At the DFT-HSE06 level, lanthanum copper aluminum silicide (La3CuAl3Si2) [P-62m, No. 189] shows a computed band gap of 0.0 eV.
At the r2SCAN+SOC level, the (110) surface of Ba2SrMg [P4/mmm] (18.3 Å film) (remark: doubtful: the differences between the cells may be largely numerical noise or rounding) shows an electron work function of 2.5 eV.
According to v2-sregTM, As substituting for Ge (site 1 of 3) in La2Ni3AlGe4 [C222] (1 in 12) has a near-Fermi-level density of states (DOS, window half-width ≈ 0.4 eV) of 0.428 states/eV per atom.
According to DFT-PBEsol, a (010) thin film of intermetallic ScPdAu4 (about 9 Å thick (on the ordered crystal's own axes)) has an a-axis length of 5.008 Å, a b of 5.035 Å, an average nearest-neighbour interatomic distance of 2.799 Å and a thickness excluding van der Waals radii of 7.112 Å.
According to DFT (LDA), a sheet of HfTiSnS6 [R3] (1 layer) (remark: doubtful) has an E_vac − E_VBM of 6.7 eV.
At the HSEsol level, the (001) intermetallic Mg8PdAu2 surface [Immm, No. 71] (12.5 Å film) (remark: doubtful: it includes the strain energy of another functional's geometry) shows a surface energy γ of 1.0 J m-2.
At the DFT-PBEsol level, titanium telluride (Ti2Te3) [C2/m, No. 12] shows an average volume per atom of 23 Å^3/atom.
According to DD-RSH-CAM, the Va_O[0] defect (site 5 of 10) in ordered Sc2Hf0.5Ti0.5O5 [Cm, No. 8] (48-atom cell) has a computed largest energy gap near the Fermi level of 4.397 eV and a computed gap between the highest occupied and lowest unoccupied levels of 2.224 eV.